Calculated properties

Compound; Symmetry; Case; Theory; Calculated Eg [eV]
Pd3InSn2; P6/mmm, No. 191; -; PBEsol+DMFT; 0.0
CdSc2SnO6; R3, No. 146; under uniaxial strain of -1% in the [0001] direction; HSE06; 4.3
ZrTaAu8; Cmmm, No. 65; -; PBEsol; 0.0
Ti3MnPd4; P4/mmm, No. 123; -; PBEsol; 0.0